DFT results

Task: estimate the LAK on r2SCAN geometries result for an O atom (bonded to 1 Ga and 2 Zn; to 1 In, 1 Ga and 1 Zn without the defect; 3.23 Å from the defect) at an O vacancy holding one H (charge -1; as H on metal; the missing O was bonded to 2 In and 2 Zn; nearest metals Zn at 1.7 Å, Zn at 1.9 Å, In at 2.7 Å, In at 2.7 Å and Ga at 3.2 Å) in amorphous InGaZnO4 cooled from the melt at 270 K/ps (remark: such values missed their lab check; a learned potential made the glass; metals trap two of the electrons, and in HSE06 such forms are almost never as stable as charge +1; includes a lasting rearrangement of the glass).
Answer: quadrupole coupling C_Q of ¹⁷O 4.06 MHz